With r²SCAN, we obtain for GeHf3O8 (space group P2/m) an elastic Debye temperature of 534.2 K.
With DFT-LDA, we obtain for hexagonal AsCa2Li2P (space group P-6m2, #187) an elastic Debye temperature of 481.8 K.
Calculations on tetragonal NbW3 (space group P4/mmm, #123) with DFT-LDA yield an elastic Debye temperature of 371.6 K.
Calculations on orthorhombic SnSr2Te3 (space group Immm, #71) with GGA-PBEsol yield an elastic Debye temperature of 202.4 K.